Q: What does ωB97X-D3(BJ) give for an intermediate of the gas-phase reaction Hf(MeCp)2(CH3)2 + HOSiH2OSiH2OH → Hf(OSiH2OSiH2OH)(MeCp)2(CH3) + CH4 (singlet, whose only reacting bonds are the old H-O and the new H-C; path: direct proton transfer from the second OH; second reactant: a molecular model of a pair of neighbouring silanols; surface modeled: silica)?
A: The Hf–C distance (bond broken in the reaction) is 4.32 angstrom, the Hf-C MBO (bond broken on reaction) is 0.03, the H-O distance (shorter bond that the reaction breaks) is 0.97 Å, the H-O Mayer bond order (shorter bond that the reaction breaks) is 0.89, the H-O distance (longer bond that the reaction breaks) is 2.72 Å and the H-O Mayer bond order (longer bond that the reaction breaks) is 0.00.

Task: estimate the HSE06 ΔSCF on r2SCAN geometries result for a nearest-neighbor Hf(Al)–O(i) pair in α-Al2O3 (R-3c) (charge -1, atom: O with 2 Al at 1.79 to 1.83 Å, 1 Hf at 1.99 Å and 2 O at 2.16 to 2.21 Å, 2.0 Å from the defect) (remark: such values missed their lab check).
Answer: O 1s core-level shift (CLS) referenced to the ideal bulk crystal -1.93 eV

Task: estimate the ωB97M-V/C-PCM//B3LYP-D4 with no outer waters result for complex formation in water (C5H7O2⁻ + [Mn(H2O)6]³⁺ ⇌ [Mn(C5H7O2)(H2O)4]²⁺ + 2 H2O) (ligand, in any protonation state: acetylacetonate) (remark: the same calculation in ωB97M-V/SMD missed its lab check).
Answer: common logarithm of the equilibrium binding constant at 25 °C 44.2

Task: estimate the HSE06 result for Mo on Zr's site in monoclinic ZrO2 (P21/c) (charge 0, spin 1, about C1 symmetry, nucleus: Zr with 7 O at 2.06 to 2.26 Å, 3.45 Å from the atom with the most spin) (remark: not checked against measurements).
Answer: C_Q(⁹¹Zr) -22.0 MHz and EFG asymmetry parameter η 0.25

Q: What does r2SCAN+rVV10 give for the reaction Zn-O + H2 → Zn-H + H-O of one molecule with one Zn-O bond in InGaZnO4 glass (at one 2.05 Å bond picked for a low transition state, with the attacked Zn bonded to 4 O, and the leaving O to 2 Ga and 2 Zn at angles of 99°, 113° and 126° to the bond) (remark: this method missed its lab check on reaction energies; a learned potential made the glass; other bonds change too; the search is unsure in glasses with a metal; reducing the cations instead may be far more favourable)?
A: The ΔE_r with respect to the isolated gas molecule and the empty glass host (exothermic if < 0) is 0.54 eV.

Q: What does RPBE//r2SCAN+rVV10 give for the reaction B-O-H* + ZrCl4 → B-O-ZrCl3* + HCl (next cycle's ligand exchange; following O-H* + BCl3 → O-BCl2* + HCl and then O-BCl2* + H2O → O-BCl(OH)* + HCl and then O-BCl(OH)* + H2O → O-B(OH)2* + HCl; the grafted B is bonded to one O of the surface) on α-cristobalite SiO2(101) with a single-silanol surface concentration of 4.9 × 10¹⁴ cm⁻² (1.63 nm² cell) (remark: r2SCAN+rVV10 missed its lab check on barriers)?
A: The activation energy E_a measured from the adsorbed state is 0.67 eV, the transition state energy E_TS referenced to the non-interacting reactants is 0.82 eV, the reverse activation barrier E_a,r with respect to the adsorbed products is 0.34 eV and the maximum rise in energy from any state to a later one on the full reaction and desorption profile is 0.82 eV.

Task: estimate the HSE06 result for the K(Al) defect in w-AlN (charge -1, spin 1/2, about Cs symmetry, nucleus: Al with 4 N at 1.88 to 1.91 Å, 3.19 Å from the atom with the most spin).
Answer: ²⁷Al C_Q 2.53 MHz, EFG asymmetry parameter η 0.40 and spin-up minus spin-down electron count in the atom's Voronoi cell -0.001 electrons

Q: What does rev-vdW-DF2 with spin-orbit coupling give for double-layer MoSSe with AbA BcB stacking order and Se-terminated outer surfaces (planes Se, Mo, S, S, Mo, Se) (at -2% biaxial strain, sites lettered from the bottom, anions in capitals) (remark: not checked against measurements)?
A: The E_v(Γ) vs. top-surface vacuum level is -4.986 eV, the fraction of the VBM probability density in layer 1 from the bottom is 48 %, the fraction of the VBM probability density in layer 2 from the bottom is 52 %, the E_CBM(0.53 Γ→K) − E_vac (top side) is -4.001 eV, the layer 1 character of the conduction-band minimum (bottom layer = 1) is 62 % and the layer 2 character of the conduction-band minimum (bottom layer = 1) is 38 %.

Task: estimate the HSE06 result for oxygen-vacancy–hydrogen complex near the amorphous HfO2/amorphous SiO2 interface (model no. 2) (1.0 Å into the amorphous HfO2 from interface 1) (remark: one site in one model; the passivant doesn't stay bonded at the defect; a nearby site is lower; a lower state of another sort isn't counted; its depth differs with its charge; this method missed its lab check).
Answer: +3/+1 CTL referenced to the VBM of amorphous HfO2 2.83 eV

Task: estimate the PBEsol on HSE06 geometries result for a nearest-neighbor F(O)–Zr(Hf) pair in ferroelectric orthorhombic HfO2 (charge 0, spin 1/2, on the O site with 3 Hf at a mean 2.10 Å, about C1 symmetry, nucleus: Hf with 7 O at 2.06 to 2.25 Å, 3.22 Å from the atom with the most spin) (remark: the electron may be partly the host's own).
Answer: spin-up minus spin-down electron count in the atom's Voronoi cell 0.114 electrons

Task: estimate the harmonic transition-state theory on optB88-vdW//rev-vdW-DF2 result for the reaction Cu(dmap)2* → Cu(dmap)* + dmap* on Al-terminated θ-CuAl2(001) precovered with 2.7 CH3CH(CH2)CH3 per nm² (1.83 nm² cell, dmap: 1-dimethylamino-2-propoxide) (remark: the same calculation in rev-vdW-DF2 missed its lab check on clean surfaces' barriers; the surface itself rearranges; the layer rearranges into a higher form than its reference, and a lower one may exist; the search may have missed a lower arrangement of the layer; may be too fast, as any rise to the separated fragments isn't counted).
Answer: log10 k_fwd (s⁻¹) at 200 °C 12.0, log10 k_fwd (s⁻¹) at 300 °C 12.0 and log10 k_fwd (s⁻¹) at 400 °C 12.1

Task: estimate the r²SCAN result for an O atom (bonded to 1 In and 2 Ga; 3.22 Å from the defect) at an O vacancy with one H 2.1 Å away (charge -1; as H on metal; the missing O was bonded to 1 In and 2 Ga; the metals nearest to the vacant site are Ga at 1.6 Å, Ga at 1.6 Å, In at 2.3 Å, Ga at 3.5 Å and Ga at 3.8 Å) in amorphous In-Ga-Zn oxide (In:Ga:Zn = 2:3:1) (remark: such values missed their lab check; a learned potential made the glass; metals trap two of the electrons, and in HSE06 such forms are almost never as stable as charge +1).
Answer: ¹⁷O C_Q 6.18 MHz and EFG asymmetry parameter η 0.57

Q: What does ωB97M-V/SMD//B3LYP-D4 with 12 explicit outer waters give for the aqueous equilibrium [Ba(C2H7O7P2)(H2O)6]⁺ + H2O ⇌ [Ba(C2H6O7P2)(H2O)7] + H⁺ (ligand, in any protonation state: 1-hydroxyethane-1,1-diphosphonate) (remark: this method missed its lab check; the method's mean absolute error on like measurements is 1.6 log units)?
A: The acid dissociation constant (pKa) at 25 °C is -4.0 and the Δ_rG⦵(25 °C) is -22.9 kJ mol⁻¹.

Q: What does r2SCAN+rVV10 give for the reaction H(g) → H(surface) on initially bare 4H-SiC(11-20), after adsorbing 14.9 H per nm² (1.07 nm² cell) (remark: this method missed its lab check on metals)?
A: The average reaction energy from zero to this coverage is -3.64 eV.

Task: estimate the harmonic transition-state theory on rev-vdW-DF2 result for the reaction Ru(Me-amd)2(CO)2* → Ru(Me-amd)2(CO)* + CO* on Al-terminated RuAl(100) precovered with 2.5 CH3 per nm² (1.61 nm² cell, Me-amd: N,N'-dimethylacetamidinate) (remark: this method missed its lab check on clean surfaces' barriers; the barrier may be far too high, as the path may not begin at the reactant's lowest pose; the saddle has no imaginary mode on a rigid slab; DFT didn't follow the whole path; may be too fast, as any rise to the separated fragments isn't counted).
Answer: log10 k_fwd (s⁻¹) at 200 °C 0.4, log10 k_fwd (s⁻¹) at 300 °C 2.6 and log10 k_fwd (s⁻¹) at 400 °C 4.1

Task: estimate the optB88-vdW//rev-vdW-DF2 result for the reaction HI* → H* + I* on Ru(0001) precovered with 1.3 hfac per nm² (1.59 nm² cell, hfac: hexafluoroacetylacetonate) (remark: not checked against measurements).
Answer: surface reaction energy ΔE, each adsorbate in its own cell -2.13 eV

Q: What does PBEsol give for randomly distributed substitutional Nb on Cu sites in Cu (Fm-3m) (12.0 per 100 lattice sites)?
A: The D_calc is 9.11 g/cc and the volumetric strain with respect to the ideal crystal with an equal number of sites (error bar of at least 0.5 percentage points) is 8.5 %.

Task: estimate the r2SCAN with HSE06 band edges result for Be on Zr's site in HfZrO4 (Cmmm) (in the growth that favours it most, with chemical potentials relative to the elements of -4.85 eV for Be and -9.04 eV for Zr) (remark: the host itself is unstable; the chemical potentials are unsure; not checked against measurements).
Answer: E_f(q = +3, E_F = E_VBM) 1.80 eV, E_f(q = +2, E_F = E_VBM) 2.50 eV, E_f(q = +1, E_F = E_VBM) 3.80 eV, E_f(q = 0, E_F = E_VBM) 5.45 eV, E_f(q = -2, E_F = E_VBM) 6.86 eV and midgap formation energy 1.56 eV

Task: estimate the r2SCAN+rVV10//rev-vdW-DF2 result for the elementary step CH3CH(CH3)OH* → CH3CH(CH2)OH* + H* on F-covered Mo(110) with 10.7 preadsorbed F atoms per nm² (1.12 nm² cell) (remark: the same calculation in rev-vdW-DF2 missed its lab check on clean surfaces' barriers; the layer has a lower arrangement that the search missed; the layer rearranges into a higher form than its reference, and a lower one may exist; any barrier to entering the layer is left out).
Answer: apparent activation barrier, referenced to the gas-phase reactant -0.33 eV

Task: estimate the PBEsol result for Br lattice diffusion in face-centred cubic Rh (remark: the same calculation in r2SCAN missed its lab check).
Answer: total activation energy for diffusion 3.32 eV

Q: What does PBE0-D3(BJ)/SMD//B3LYP-D4 give for the NH3-assisted oxidation by H2O2 in water of the Ge-Si bond in a Ge(SiH3)2(OH)-SiH3 cluster representing SiGe (3 further explicit waters, etchant at 1 mol/L, its parts already together, an alternative to the lowest path found, multistep oxidation) (remark: this method missed its lab check; the vibrations don't confirm a saddle; ωB97M-V's barriers for Ge and SiGe are far above those from measured etch rates)?
A: The Gibbs free energy barrier at 25 °C (largest rise from the reactants or any preceding minimum) is 53.5 kJ mol⁻¹.

Q: What does r²SCAN give for Hf on Si's site next to Mg on Si's site in beta-Si3N4 (P63/m) (charge 0, atom: Mg with 4 N at 1.92 to 2.13 Å, part of the defect)?
A: The Mg Bader charge q (ground state) is 1.62 e.

Q: What does HSE06 on r2SCAN geometries give for a Zn atom (bonded to 4 O at 1.90 to 2.00 Å) in a-InZnO (In:Zn = 1:2) (defect-free, quenched sample 6) (remark: such values missed their lab check; a learned potential made the glass)?
A: The nuclear quadrupole coupling constant C_Q of ⁶⁷Zn is 25.3 MHz.

Q: What does LAK on r2SCAN geometries give for an O atom (bonded to 3 Ga; 2.93 Å from the defect) at an O vacancy (charge 0; the missing O was bonded to 3 Ga; nearest metals Ga at 1.5 Å, Ga at 2.0 Å, Ga at 2.1 Å, In at 3.5 Å and Ga at 3.7 Å) in a-InGaO (In:Ga = 1:5) (remark: such values missed their lab check; a learned potential made the glass)?
A: The ¹⁷O C_Q is 4.29 MHz.